Computed values

DFT (r2SCAN) predicts that MgN2Zr(101) surface [I4_1/amd, No. 141] (16.0 Å thick film) has an electron affinity of 2.92 eV.
r2SCAN+rVV10 gives AlAuS2(010) surface [P2/c, No. 13] (10.6 Å thick film) an electron affinity of 3.79 eV.
HSEsol gives MgSnSr(001) surface [Pnma, No. 62] (17.5 Å thick film) an electron affinity of 2.13 eV.
LDA+SOC gives an isolated sheet of CdPSSe2 [C2/m, No. 12] (1 monolayer) an electron affinity of 4.50 eV.
DFT (r2SCAN) gives CuScSe2(11-20) surface [P3m1, No. 156] (11.7 Å thick film) an electron affinity of 3.78 eV.
DFT (PBEsol) predicts that AgInMg2S4(010) surface [Cm, No. 8] (6.1 Å thick film) has an electron affinity of 4.27 eV.
TASK predicts that the (10-10) face of Cs2PtF6 (cesium hexafluoroplatinate(IV)) [P-3m1, No. 164] (10.7 Å thick film) has an electron affinity of 2.07 eV.
DFT (PBEsol) predicts that Cd2MgSe4Zn(11-20) surface [P3m1, No. 156] (6.3 Å thick film) has an electron affinity of 3.85 eV.
hybrid DFT (HSE06) gives the (100) surface of LiAgMoO4 [I-4] (7.6 Å film) an electron affinity of 3.59 eV.
rev-vdW-DF2 gives a sheet of AsSeCl [P3m1] (1 layer) (remark: doubtful) an electron affinity of 4.36 eV.
DFT-LDA predicts that the (100) surface of BaCaZnBi2 [Cmc21] (9.5 Å film) has an electron affinity of 2.96 eV.
hybrid DFT (HSE06) predicts that CdSe2Te2Zn3(11-20) surface [P3m1, No. 156] (4.2 Å thick film) has an electron affinity of 2.94 eV.
DFT (r2SCAN) predicts that Ag2CaSe4Si(100) surface [I222, No. 23] (3.5 Å thick film) has an electron affinity of 3.61 eV.
HISS predicts that a substitutional Br impurity at the I site (next to 1 Bi, 4 I, 4 O and 4 Y) in a sheet of BiI2O2Y (1/8 substitution) (remark: doubtful) has an electron affinity of 4.12 eV.
TM gives As2BaCdSr(100) surface [Cmc2_1, No. 36] (9.0 Å thick film) an electron affinity of 2.97 eV.
hybrid DFT (HSE06) predicts that the (001) face of CdTe (cadmium telluride) [Pbca, No. 61] (8.0 Å thick film) has an electron affinity of 3.53 eV. As measured, CdTe (zinc blende, F-43m) has an electron affinity of 4.28 eV (300 K).